DFT results

Within HSE06 on r2SCAN geometries, an In atom (bonded to 6 O; 3.91 Å from the defect) at interstitial H (charge +1; as a hydroxyl; nearest metals Ga at 2.3 Å, In at 2.4 Å, Ga at 2.6 Å, In at 3.0 Å and In at 3.4 Å) in amorphous oxide of In and Ga in the atomic ratio 2:1 (remark: such values missed their lab check, which had only other elements; a learned potential made the glass; the sign means little, as η is near 1) is found to have a ¹¹⁵In C_Q of 153 MHz.
Within ωB97X-D3(BJ), the reactant complex of the gas-phase protolysis Ga(CH3)3 + CH3CH2OH → Ga(CH3CH2O)(CH3)2 + CH4 (singlet) is found to have a Ga-C internuclear distance for the bond broken in going from reactants to products of 1.99 angstrom, a Ga-C Mayer bond order (bond broken by the reaction) of 1.00, a H-O internuclear distance for the bond broken in going from reactants to products of 0.97 angstrom, a H-O Mayer bond order (bond broken by the reaction) of 0.94, a Ga–O separation for the bond created by the reaction of 2.21 angstrom and a MBO(Ga–O) for the bond formed during the reaction of 0.26.
Within HISS, N on O's site near the interface of amorphous HfO2 on amorphous In2O3 (2.3 Å into the amorphous In2O3 from interface 1) (remark: one site in one model; a metastable level in HSE06; the glass itself may hold the carrier; includes a wider rearrangement of the stack; the same calculation in HSE06 missed its lab check) is found to have a defect level (+4/+3) above EV of a-In2O3 of 2.60 eV, a defect level (+3/+2) above EV of a-In2O3 of 2.07 eV, a defect level (+2/+1) above EV of a-In2O3 of 2.69 eV, a defect level (+1/0) above EV of a-In2O3 of 2.77 eV and a defect level (0/-1) above EV of a-In2O3 of 2.55 eV.
Within rev-vdW-DF2, the band of the Mo-O stretch of O bonded to Mo (one mode per cell) at the reacting site after the step MoF6 → MoF5* + F* on clean monoclinic HfO2(-111) surface (computational cell 1.3 nm² in area) (remark: other bonds also changed, which the equation doesn't show; the product may have lower forms) is found to have a d_avg of the bonds involved in the stretching mode of 1.667 angstrom.